First-principles data

amorphous Te₀.₅₇Se₀.₁₉Ge₀.₁₈Si₀.₀₆; a learned potential; specific mass 4.878 g cm⁻³; atomic number density 28.66 atoms/nm³; average number of nearest neighbors per atom 2.573
amorphous tungsten-nickel-boron (50 at.% W, 10 at.% Ni and 40 at.% B); r2SCAN (remark: a learned potential made the glass); gravimetric density 14.70 g cm⁻³; average number of nearest neighbors per atom 11.2; average bond length d_avg 2.524 Å; formation energy 0.00425 eV/atom
amorphous germanium-tellurium-selenium (30 at.% Ge, 20 at.% Te and 50 at.% Se); r2SCAN+rVV10 (remark: a learned potential made the glass); gravimetric density 4.541 g cm⁻³; E-modulus 17.4 GPa; average number of nearest neighbors per atom 2.61; formation energy -0.131 eV/atom
amorphous Ga₀.₃Ge₀.₃W₀.₂Zn₀.₂Ox; r2SCAN+rVV10 (remark: a learned potential made the glass); gravimetric density 5.123 g cm⁻³; E-modulus 65.1 GPa; mean number of nearest neighbours around a cation 4.54; average bond length d_avg 1.860 Å; formation energy -1.91 eV/atom
amorphous Sb30Ga20Ge20S30; r2SCAN+rVV10 (remark: a learned potential made the glass); gravimetric density 4.805 g cm⁻³; E-modulus 47.3 GPa; average number of nearest neighbors per atom 3.33; average bond length d_avg 2.534 Å; formation energy -0.211 eV/atom
amorphous Al62Ti26Sr12 oxide; r2SCAN+rVV10 (remark: a learned potential made the glass); gravimetric density 3.598 g cm⁻³; E-modulus 123 GPa; mean number of nearest neighbours around a cation 5.17; average bond length d_avg 1.982 Å; formation energy -3.27 eV/atom
amorphous Si₀.₅₃Ti₀.₂Ba₀.₁₅La₀.₁₂Ox; r2SCAN+rVV10 (remark: a learned potential made the glass); gravimetric density 3.716 g cm⁻³; E-modulus 67.0 GPa; mean number of nearest neighbours around a cation 5.15; average bond length d_avg 2.093 Å; formation energy -3.22 eV/atom
amorphous TiSiOx (Ti:Si = 90:10); r2SCAN+rVV10 (remark: a learned potential made the glass); gravimetric density 3.742 g cm⁻³; E-modulus 121 GPa; mean number of nearest neighbours around a cation 5.39; average bond length d_avg 1.906 Å; formation energy -3.24 eV/atom
amorphous As₀.₅Te₀.₃Sb₀.₁₂P₀.₀₈; r2SCAN+rVV10 (remark: a learned potential made the glass); gravimetric density 5.292 g cm⁻³; E-modulus 25.1 GPa; average number of nearest neighbors per atom 2.78; average bond length d_avg 2.612 Å; formation energy 0.113 eV/atom
amorphous S₀.₅Te₀.₃₄Ge₀.₁₆; r2SCAN+rVV10 (remark: a learned potential made the glass); gravimetric density 3.887 g cm⁻³; E-modulus 17.1 GPa; average number of nearest neighbors per atom 2.40; average bond length d_avg 2.394 Å; formation energy -0.0731 eV/atom
amorphous Ta38Si30Zr22Y10 oxide; r2SCAN+rVV10 (remark: a learned potential made the glass); gravimetric density 5.496 g cm⁻³; E-modulus 81.1 GPa; mean number of nearest neighbours around a cation 5.34; average bond length d_avg 1.972 Å; formation energy -3.20 eV/atom
amorphous Si53B19Na18Zr10 oxide; r2SCAN+rVV10 (remark: a learned potential made the glass); gravimetric density 2.535 g cm⁻³; E-modulus 54.5 GPa; mean number of nearest neighbours around a cation 4.22; average bond length d_avg 1.833 Å; formation energy -2.88 eV/atom
amorphous Ge₀.₅S₀.₃Sb₀.₁₃Si₀.₀₇; r2SCAN+rVV10 (remark: a learned potential made the glass); gravimetric density 4.290 g cm⁻³; E-modulus 49.6 GPa; average number of nearest neighbors per atom 3.30; average bond length d_avg 2.450 Å; formation energy -0.0922 eV/atom
amorphous Te₀.₅₁Si₀.₂₆Se₀.₁₈Sb₀.₀₅; r2SCAN+rVV10 (remark: a learned potential made the glass); gravimetric density 4.383 g cm⁻³; E-modulus 14.9 GPa; average number of nearest neighbors per atom 2.59; average bond length d_avg 2.526 Å; formation energy -0.0871 eV/atom
amorphous Se₀.₆₁Sb₀.₂₅Ag₀.₀₇Ge₀.₀₇; r2SCAN+rVV10 (remark: a learned potential made the glass); gravimetric density 5.199 g cm⁻³; E-modulus 19.1 GPa; average number of nearest neighbors per atom 2.86; average bond length d_avg 2.606 Å; formation energy -0.160 eV/atom
amorphous lanthanum scandium oxynitride (La₀.₅Sc₀.₅O₁.₃₉N₀.₀₇₃); r2SCAN+rVV10 (remark: a learned potential made the glass); gravimetric density 5.251 g cm⁻³; E-modulus 99.3 GPa; mean number of nearest neighbours around a cation 6.04; average bond length d_avg 2.302 Å; formation energy -3.62 eV/atom
amorphous Te₀.₆₆Ge₀.₂₁Sb₀.₁₃; r2SCAN+rVV10 (remark: a learned potential made the glass); gravimetric density 5.572 g cm⁻³; E-modulus 20.9 GPa; average number of nearest neighbors per atom 2.67; average bond length d_avg 2.758 Å; formation energy 0.0406 eV/atom
amorphous Pb₀.₅Bi₀.₁₅Ba₀.₁Te₀.₂₅Ox; r2SCAN+rVV10 (remark: a learned potential made the glass); gravimetric density 7.187 g cm⁻³; E-modulus 29.7 GPa; mean number of nearest neighbours around a cation 4.37; average bond length d_avg 2.318 Å; formation energy -1.39 eV/atom
amorphous Ge40S60; a learned potential; specific mass 3.067 g cm⁻³; atomic number density 38.25 atoms/nm³; average number of nearest neighbors per atom 2.741
amorphous Ge36Ga9As6Se49; r2SCAN+rVV10 (remark: a learned potential made the glass); gravimetric density 4.776 g cm⁻³; E-modulus 32.0 GPa; average number of nearest neighbors per atom 3.01; average bond length d_avg 2.467 Å; formation energy -0.207 eV/atom
amorphous Hf₀.₄₈Ti₀.₂₂La₀.₂Ba₀.₁Ox; r2SCAN+rVV10 (remark: a learned potential made the glass); gravimetric density 7.024 g cm⁻³; E-modulus 100 GPa; mean number of nearest neighbours around a cation 6.35; average bond length d_avg 2.241 Å; formation energy -3.64 eV/atom
amorphous Se₀.₅₅S₀.₄As₀.₀₅; r2SCAN+rVV10 (remark: a learned potential made the glass); gravimetric density 3.388 g cm⁻³; E-modulus 10.6 GPa; average number of nearest neighbors per atom 2.05; average bond length d_avg 2.250 Å; formation energy 0.0909 eV/atom
amorphous hafnium silicon oxynitride (Hf₀.₈₈Si₀.₁₂O₀.₈N₀.₈); r2SCAN+rVV10 (remark: a learned potential made the glass); gravimetric density 9.506 g cm⁻³; E-modulus 170 GPa; mean number of nearest neighbours around a cation 5.76; average bond length d_avg 2.106 Å; formation energy -2.61 eV/atom
amorphous Ge₀.₅S₀.₂₇Te₀.₂₃; r2SCAN+rVV10 (remark: a learned potential made the glass); gravimetric density 4.611 g cm⁻³; E-modulus 32.0 GPa; average number of nearest neighbors per atom 2.97; average bond length d_avg 2.524 Å; formation energy -0.0553 eV/atom
amorphous Ta₀.₅₈Ti₀.₄₂Ox; r2SCAN+rVV10 (remark: a learned potential made the glass); gravimetric density 6.353 g cm⁻³; E-modulus 96.7 GPa; mean number of nearest neighbours around a cation 5.62; average bond length d_avg 1.942 Å; formation energy -3.12 eV/atom
amorphous Se₀.₅Te₀.₃₅Ge₀.₁₅; r2SCAN+rVV10 (remark: a learned potential made the glass); gravimetric density 4.802 g cm⁻³; E-modulus 15.1 GPa; average number of nearest neighbors per atom 2.36; average bond length d_avg 2.512 Å; formation energy -0.0378 eV/atom
amorphous calcium-titanium-zirconium (70 at.% Ca, 20 at.% Ti and 10 at.% Zr); r2SCAN (remark: a learned potential made the glass); gravimetric density 2.158 g cm⁻³; average number of nearest neighbors per atom 12.1; average bond length d_avg 3.664 Å; formation energy 0.205 eV/atom
amorphous Si₀.₆₃Ca₀.₁₄Zn₀.₁₂Zr₀.₁₁Ox; r2SCAN+rVV10 (remark: a learned potential made the glass); gravimetric density 2.979 g cm⁻³; E-modulus 70.2 GPa; mean number of nearest neighbours around a cation 4.52; average bond length d_avg 1.881 Å; formation energy -2.98 eV/atom
amorphous Cu₀.₅B₀.₂₁Mo₀.₁₈Ti₀.₁₁; r2SCAN (remark: a learned potential made the glass); gravimetric density 7.926 g cm⁻³; average bond length d_avg 2.543 Å; formation energy 0.0213 eV/atom
amorphous silicon zirconium oxynitride (Si₀.₇₈Zr₀.₂₂O₁.₁₀₆N₀.₅₉₆); r2SCAN+rVV10 (remark: a learned potential made the glass); gravimetric density 3.259 g cm⁻³; E-modulus 117 GPa; mean number of nearest neighbours around a cation 4.33; average bond length d_avg 1.802 Å; formation energy -2.36 eV/atom
amorphous silicon aluminum barium calcium oxynitride (Si₀.₅₃Al₀.₁₉Ba₀.₁₈Ca₀.₁O₁.₂₂₂N₀.₂₆₈); r2SCAN+rVV10 (remark: a learned potential made the glass); gravimetric density 3.367 g cm⁻³; E-modulus 77.6 GPa; mean number of nearest neighbours around a cation 4.88; average bond length d_avg 2.121 Å; formation energy -2.79 eV/atom
amorphous Co57B34Fe9; r2SCAN (remark: a learned potential made the glass); gravimetric density 7.801 g cm⁻³; average number of nearest neighbors per atom 11.8; average bond length d_avg 2.332 Å; formation energy -0.0327 eV/atom